Formula; Symmetry; Method; Result
Ba2Zn2Sb2O; P63/mmc; r2SCAN+rVV10; "mean on site force constant (Ba) 80 N/m; mean on site force constant (Zn) 88 N/m; mean on site force constant (Sb) 99 N/m; mean on site force constant (O) 107 N/m"
AgMgZn2Se4; I-42m; r2SCAN+rVV10; "mean on site force constant (Ag) 69 N/m; mean on site force constant (Mg) 90 N/m; mean on site force constant (Zn) 96 N/m; mean on site force constant (Se) 119 N/m"
ErVO4; I41/a; r²SCAN; "mean on site force constant (Er) 201 N/m; mean on site force constant (V) 719 N/m; mean on site force constant (O) 240 N/m"
alpha-Cu2P2O7; -; r²SCAN; "mean on site force constant (Cu) 205 N/m; mean on site force constant (P) 981 N/m; mean on site force constant (O) 367 N/m"
ZrTiN; Pmmn; r²SCAN; "mean on site force constant (Zr) 158 N/m; mean on site force constant (Ti) 233 N/m; mean on site force constant (N) 225 N/m"
GaTeF; Pnnm; r2SCAN+rVV10; "mean on site force constant (Ga) 205 N/m; mean on site force constant (Te) 132 N/m; mean on site force constant (F) 116 N/m"
DySnGe; Cmcm; r²SCAN; "mean on site force constant (Dy) 106 N/m; mean on site force constant (Sn) 95 N/m; mean on site force constant (Ge) 95 N/m"
CsTbS2; R-3m; r2SCAN+rVV10; "mean on site force constant (Cs) 37 N/m; mean on site force constant (Tb) 132 N/m; mean on site force constant (S) 93 N/m"
Fe2PdO5; C2/c; r2SCAN+U; "mean on site force constant (Fe) 248 N/m; mean on site force constant (Pd) 569 N/m; mean on site force constant (O) 221 N/m"
Ca2HfTiO6; P21/c; r²SCAN; "mean on site force constant (Ca) 120 N/m; mean on site force constant (Hf) 382 N/m; mean on site force constant (Ti) 318 N/m; mean on site force constant (O) 187 N/m"
La2ZnVO6; P21/c; r2SCAN+U; "mean on site force constant (La) 175 N/m; mean on site force constant (Zn) 141 N/m; mean on site force constant (V) 349 N/m; mean on site force constant (O) 159 N/m"
LaCuTeS; P21/c; r²SCAN; "mean on site force constant (La) 101 N/m; mean on site force constant (Cu) 56 N/m; mean on site force constant (Te) 96 N/m; mean on site force constant (S) 107 N/m"